First-principles data

Compound, System, Method, Remark, Result
Ga-site-doped GaAs (F-43m) with 3.4×10²⁰ Y atoms per cm³ (1.56% of that sublattice), "non-SOC calculation, ordered array of neutral impurities, host at its undoped r2SCAN lattice constants", TASK on r2SCAN geometries, not checked against measurements, "v_doped/v_undoped (conduction band velocity, supercell folding corrected, at the filling level for one electron per dopant) 0.99; spectral weight retained by the unfolded CB at the energy that one electron per dopant would fill it to 95 %; Y contribution to the conduction band at the energy reached by filling it with one electron per dopant 0.6 %; fraction of the conduction band on the replaced host atom prior to doping, at the filling level for one electron per dopant 1.0 %"
Ge-site-doped SiGe (F-43m) with 3.7×10²⁰ Be atoms per cm³ (1.56% of that sublattice), "ordered alloy, neutral dopants in a periodic supercell, undoped r2SCAN lattice parameters, without SOC", TASK on r2SCAN geometries, not checked against measurements, band velocity at the Fermi surface normalized to the undoped band's (corrected for the dopant array's band folding) 0.97; unfolded spectral weight at the Fermi level 76 %; Be character of the band at the Fermi surface 3.9 %; percentage contribution of the replaced atom to the undoped band at the Fermi level 1.0 %
"germanium-doped c-BN (F-43m) (Ge on 3.12% of B sites, 2.7×10²¹ Ge atoms per cm³)", "non-SOC calculation, ordered array of neutral impurities, host at its undoped r2SCAN lattice constants", r²SCAN, not checked against measurements, band velocity at the Fermi surface normalized to the undoped band's (corrected for the dopant array's band folding) 0.98; unfolded spectral weight at the Fermi level 96 %; Ge character of the band at the Fermi surface 9.8 %; percentage contribution of the replaced atom to the undoped band at the Fermi level 1.9 %
Sb-site-doped InSb (F-43m) with 4.5×10²⁰ O atoms per cm³ (3.12% of that sublattice), "neutral dopants in a periodic supercell, lattice constants fixed at the undoped r2SCAN+rVV10 values, without SOC", r²SCAN, not checked against measurements; its carriers are neither clearly free nor bound, "v_doped/v_undoped (conduction band velocity, supercell folding corrected, at the filling level for one electron per dopant) 0.84; spectral weight retained by the unfolded CB at the energy that one electron per dopant would fill it to 67 %; O contribution to the conduction band at the energy reached by filling it with one electron per dopant 1.1 %; fraction of the conduction band on the replaced host atom prior to doping, at the filling level for one electron per dopant 1.4 %"
"substitutionally Sb-doped Zn2SnO4 (P4122) (12.5% of Sn sites, 1.5×10²¹ cm⁻³)", "non-SOC calculation, ordered array of neutral impurities, host at its undoped r2SCAN lattice constants", TASK on r2SCAN geometries, not checked against measurements, band velocity at the Fermi surface normalized to the undoped band's (corrected for the dopant array's band folding) 1.01; unfolded spectral weight at the Fermi level 88 %; Sb character of the band at the Fermi surface 13 %; percentage contribution of the replaced atom to the undoped band at the Fermi level 3.1 %
"substitutionally In-doped Zn2SnO4 (P4122) (12.5% of Zn sites, 3.1×10²¹ cm⁻³)", "neutral dopant in a periodic supercell, site coordinated by 4 O, undoped r2SCAN lattice parameters, site symmetry 2, without SOC", LAK on r2SCAN geometries, "not checked against measurements; another form is close in energy, and other methods may prefer it", band velocity at the Fermi surface normalized to the undoped band's (corrected for the dopant array's band folding) 1; unfolded spectral weight at the Fermi level 89 %; In character of the band at the Fermi surface 17 %; percentage contribution of the replaced atom to the undoped band at the Fermi level 3.6 %
"1.4×10²¹ cm⁻³ Zn-doped GaAlAs2 (P-4m2 host, Ga-site dopant fraction 12.5%)", "ordered alloy, neutral dopants in a periodic supercell, undoped r2SCAN lattice parameters, without SOC", HSE06 on r2SCAN geometries, not checked against measurements, band velocity at the Fermi surface normalized to the undoped band's (corrected for the dopant array's band folding) 1; unfolded spectral weight at the Fermi level 87 %; Zn character of the band at the Fermi surface 4.1 %; percentage contribution of the replaced atom to the undoped band at the Fermi level 1.9 %
3C-SiC (F-43m) with Mn on 3.12% of the C sites (1.5×10²¹ cm⁻³), "periodic array of neutral dopants, at the undoped r2SCAN lattice, site symmetry m, no spin-orbit coupling", HSE06 on r2SCAN geometries, "not checked against measurements; another form is close in energy, and other methods may prefer it", "v_doped/v_undoped (conduction band velocity, supercell folding corrected, at the filling level for one electron per dopant) 0.81; spectral weight retained by the unfolded CB at the energy that one electron per dopant would fill it to 77 %; Mn contribution to the conduction band at the energy reached by filling it with one electron per dopant 13 %; fraction of the conduction band on the replaced host atom prior to doping, at the filling level for one electron per dopant 0.9 %"
Ge_Ga-doped α-Ga2O3 (R-3c) at 6.25% Ga-site occupancy (2.6×10^21 cm^-3), "non-SOC calculation, ordered array of neutral impurities, host at its undoped r2SCAN lattice constants", HSE06 on r2SCAN geometries, not checked against measurements, band velocity at the Fermi surface normalized to the undoped band's (corrected for the dopant array's band folding) 1.05; unfolded spectral weight at the Fermi level 85 %; Ge character of the band at the Fermi surface 14 %; percentage contribution of the replaced atom to the undoped band at the Fermi level 3.2 %
In_Ga-doped α-Ga2O3 (R-3c) at 6.25% Ga-site occupancy (2.6×10^21 cm^-3), "non-SOC calculation, ordered array of neutral impurities, host at its undoped r2SCAN lattice constants", TASK on r2SCAN geometries, not checked against measurements, "v_doped/v_undoped (conduction band velocity, supercell folding corrected, at the filling level for one electron per dopant) 1; spectral weight retained by the unfolded CB at the energy that one electron per dopant would fill it to 98 %; In contribution to the conduction band at the energy reached by filling it with one electron per dopant 5.0 %; fraction of the conduction band on the replaced host atom prior to doping, at the filling level for one electron per dopant 3.3 %"
ZnSe (F-43m) at 6.25% Cu occupancy of the Zn site (1.4×10²¹ Cu atoms per cm³), "non-SOC calculation, ordered array of neutral impurities, host at its undoped r2SCAN lattice constants", r²SCAN, "not checked against measurements; the band is ill-defined at some k-points; the mass is rough, as the band is strongly mixed", band velocity at the Fermi surface normalized to the undoped band's (corrected for the dopant array's band folding) 0.86
"1.4×10²¹ cm⁻³ Mg-doped InAlP2 (P-4m2 host, Al-site dopant fraction 12.5%)", "ordered alloy, neutral dopants in a periodic supercell, undoped r2SCAN lattice parameters, without SOC", HSE06 on r2SCAN geometries, not checked against measurements, band velocity at the Fermi surface normalized to the undoped band's (corrected for the dopant array's band folding) 0.97; unfolded spectral weight at the Fermi level 82 %; Mg character of the band at the Fermi surface 0.9 %; percentage contribution of the replaced atom to the undoped band at the Fermi level 0.7 %